Computed values

Cu2AlGaO4 (P-3m1), -1% biaxial strain in the (0001) plane | PBE (remark: doubtful) | strain normal to the (0001) plane 0.374 %
Co8Sb3As (P4mm), spins ferromagnetic | optB86b-vdW (remark: doubtful: it includes the strain energy of another functional's geometry) | energy of formation 0.05 eV per atom
CaF2 (Fm-3m), +0.5% biaxial strain in the (111) plane | AM05 | calculated smallest direct gap 7.570 eV [measured: unstrained CaF2 (fluorite, Fm-3m): smallest direct gap = 11.7 eV (single crystal, Γ15-Γ1 interband transition, above exciton peak, reflection spectra)]
CoV2 (Fm-3m) | PBEsol | energy of formation 0.37 eV per atom
In2PAs (Pm), +1% biaxial strain in the (001) plane | SevenNet-l3i5 (machine-learned potential) | energy relative to the unstrained cell 1.820 meV/atom | mean in-plane stress, positive in tension 1.025 GPa
ZrTa2Mo3C6 (P2/m), +2.4% biaxial strain in the (001) plane, other dimensions held | PBEsol | mean distance to the nearest neighbour 2.200 Å | shortest distance from C to its first shell of neighbours 2.173 Å | longest distance from C to its first shell of neighbours 2.335 Å
Ca2Sb (I4/mmm) | PBEsol | lattice constant a 4.708 Å | lattice constant c 16.58 Å | density 3.650 g/cm³ | mean distance to the nearest neighbour 3.173 Å [measured: a = 4.69, c = 16.39 Å (tetragonal); Ca2Sb (I4mm): density = 3.65 g/cm³ (single crystal)]
InAlO3 (R3c) | PBE | shear modulus (Hill average) 94.38 GPa | Young's modulus (Hill average) 238.4 GPa | elastic constant C11 351.5 GPa | elastic constant C12 142.9 GPa | elastic constant C13 81.35 GPa
CoPtPd2Si4 (Pm), +1% uniaxial strain along [010] | PBE | density of states within about 0.2 eV of the Fermi level 0.250 states/eV per atom
V2Se8I (I422) | RPBE | volume 29.1 Å³ per atom
CdSO4 (Cmcm), on the lattice of CaSO4 | PBEsol | calculated smallest direct gap 3.326 eV
Fe3O5 (Amm2), +3% shear strain between [010] and [100] | MACE-MPA-0 (machine-learned potential) (remark: doubtful) | energy relative to the unstrained cell 2.668 meV/atom | shear stress 2.365 GPa
Ba2ZrMoO6 (Fm-3m) | LDA | volume 13.4 Å³ per atom
SrBi2O6 (P-31m), +3% uniaxial strain along [0001], other dimensions held | MACE-MPA-0 (machine-learned potential) | lowest optical phonon at the zone centre (negative if imaginary) 76.98 cm⁻¹
TiMo2S4Se2, 2D slab | r²SCAN (remark: doubtful) | work function 5.90 eV
LiBaLaTeO6 (F-43m), at 16 GPa | PBE | volume 11.7 Å³ per atom
BaGaAlTe4 (I222) | MACE-MPA-0 (machine-learned potential) | energy of formation -0.87 eV per atom
HfTi3O8 (P-42m) | r²SCAN | volume 10.1 Å³ per atom
FePtNi6 (Pmm2) | PET-OMat-S (machine-learned potential) | volume 11.6 Å³ per atom
Cu2ScGaO4 (P-3m1) | LDA | mean electron mass 0.47 electron masses
Fe2Co4InSi (R-3m), +3% biaxial strain in the (0001) plane, other dimensions held | PBE | mean distance to the nearest neighbour 2.405 Å | shortest distance from Fe to its first shell of neighbours 2.390 Å | longest distance from Fe to its first shell of neighbours 2.979 Å
GaY2N3 (P3m1) | PBE0@PBE | calculated smallest direct gap 2.407 eV
ScSbSe2Te, 2D slab | PW91 (remark: doubtful) | ionization potential 4.82 eV
PbZn2Ge2 (I4/mmm) | SevenNet-0 (machine-learned potential) | volume 21.0 Å³ per atom
B2 CoGa (Pm-3m), -4.5% biaxial strain in the (001) plane | LAK | density of states within about 0.2 eV of the Fermi level 0.524 states/eV per atom | mean Fermi velocity 3.586 10⁵ m/s | energy relative to the unstrained cell 27.60 meV/atom | mean in-plane stress, positive in tension -7.812 GPa
TiSiO4 (Cmmm) | PBEsol0 | calculated band gap 3.41 eV
TaNbC2 (P-6m2), at 5 GPa | PBE | lowest optical phonon at the zone centre (negative if imaginary) 210.0 cm⁻¹
CdBr2, 2D slab | HSE06@PBE | electron affinity 3.80 eV
AlH3 (R-3c), -2.4% biaxial strain in the (0001) plane | PBE | lattice constant c 11.93 Å | density 1.506 g/cm³ | mean distance to the nearest neighbour 1.722 Å | shortest distance from Al to its first shell of neighbours 1.722 Å | longest distance from Al to its first shell of neighbours 1.722 Å | strain normal to the (0001) plane 0.684 % [measured: unstrained AlH3 (R-3c): density = 1.48 g/cm³; unstrained AlH3 (α, R-3c): a = 4.449, c = 11.804 Å]
Ga2NP (P3m1) | PBE | density 4.744 g/cm³ | mean distance to the nearest neighbour 2.090 Å | lattice constant a 3.555 Å | lattice constant c 5.899 Å | mean distance from the Ga site to its first shell of neighbours 2.089 Å
KMgScN2 (P-4m2), +2.4% uniaxial strain along [001] | AM05 | calculated smallest direct gap 2.449 eV
SrMgGe (F-43m) | vdW-DF-cx | energy of formation -0.51 eV per atom